Calculated properties

Compound; System; Method; Remark; Result
amorphous SiO2 surface model (OH coverage = 4.1 nm⁻²); "band of the rock of CH3 bonded to C (mixed with the skeletal bend at N bonded to two C and Hf; skeletal bend at Hf bonded to three N and O; the 3rd highest in wavenumber of 3 such; one mode per cell) at the reacting site before the step O-H* + O-Hf(NEtMe)3* → (O)2Hf(NEtMe)2* + HNEtMe (earlier: Hf(NEtMe)4 binds at O-H and loses NEtMe as HNEtMe), slab model with a cell area of 1.5 nm²"; PBEsol; "such values missed their lab check in r2SCAN+rVV10; one small patch, and a learned potential made the glass"; harmonic vibrational frequency 435 cm-1
baddeleyite-type hafnium(IV) oxide; Ti substituting for Hf paired with an O interstitial, charge +2, C1 symmetry, local vibrational mode: the only one; RPBE at r²SCAN's lattice; "its lab check passed, but had no case like this; may lie within the host's longitudinal optical band"; harmonic frequency 804 cm-1
hydroxylated monoclinic ZrO2(-111), with 2.3 terminal OH, 2.3 bridging OH and 2.3 H2O per nm²; "band of the wag of OH2 bonded to Zr (mixed with the rock of OH2 bonded to Zr; 3 modes per cell), 1.3 nm² cell"; r²SCAN+rVV10; such values missed their lab check in r2SCAN+rVV10; "intensity-weighted ⟨ν̃_harm⟩ 1053 cm-1; harmonic band position after H → D exchange 766 cm-1"
4H-carborundum; Mg substituting for Si paired with a C interstitial, 4H polytype, charge -2, Cs symmetry, local vibrational mode: the highest of 3, mainly a stretch of C-C; HSE06 at r²SCAN's lattice; -; harmonic frequency 1649 cm-1
otherwise H-covered Si(001)-2×1; "band of the bend of GeH bonded to Ge and Si (the higher in wavenumber of 2 such; one mode per cell) at the reacting site after the step GeH3* → GeH* + H2(g) (at the two atoms of one dimer (Ge-GeH3 and Ge-H)), 2.4 nm² cell"; PBEsol; the product may have lower forms; harmonic vibrational frequency 606 cm-1
hydroxylated α-Al2O3(0001), with 15.3 bridging OH per nm²; "band of the Mo-F stretch of F bonded to Mo (mixed with the bend of OH bonded to two Al; the higher in wavenumber of 2 such; one mode per cell) at the reacting site before the step O-H* + O-MoF5* → (O)2MoF4* + HF (earlier: MoF6 binds at O-H and loses F as HF), 1.4 nm² cell"; r²SCAN+rVV10; such values missed their lab check in r2SCAN+rVV10; harmonic vibrational frequency 675 cm-1
β-Si3N4(0001) with 6.0 NH2 and 6.0 NH per nm²; "band of the rock of CH2 bonded to C and N (mixed with the rock of CH3 bonded to C; the higher in wavenumber of 2 such; one mode per cell) at the reacting site after the step N-H* + Hf(NEtMe)4 → N-Hf(NEtMe)3* + HNEtMe, 1.5 nm² cell"; r²SCAN+rVV10; "such values missed their lab check in r2SCAN+rVV10; the product may have lower forms"; harmonic vibrational frequency 1160 cm-1
GaN (gallium mononitride); interstitial H paired with a N interstitial, charge +1, C1 symmetry, local vibrational mode: the highest of 7, mainly a stretch of N-H; HSE06 at r²SCAN's lattice; -; harmonic frequency 3237 cm-1
Ru(0001) (clean); "band of the symmetric Ru-O stretch of OH bonded to three Ru (mixed with the skeletal bend at Ru bonded to O and 9 Ru; one mode per cell) at the reacting site after the step H2O → OH* + H* (H2O dissociates at a bond to H), slab model with a cell area of 1.0 nm²"; PBEsol; "such values missed their lab check in r2SCAN+rVV10; the product may have lower forms"; harmonic vibrational frequency 453 cm-1
Ge(001)-2×1 with adsorbed H on all spectator sites; band of the antisymmetric deformation of GeH3 bonded to Ge (2 modes per cell) at the reacting site before the step GeH3* → GeH* + H2(g) (at the two atoms of one dimer (Ge-GeH3 and Ge-H)), slab model with a cell area of 2.6 nm²; rev-vdW-DF2; -; intensity-weighted ⟨ν̃_harm⟩ 845 cm-1
MgO (magnesium monoxide); B substituting for Mg paired with Na substituting for Mg, charge 0, Cs symmetry, local vibrational mode: the highest of 4; HSE06 at r²SCAN's lattice; its lab check passed, but had no case like this; harmonic frequency 1218 cm-1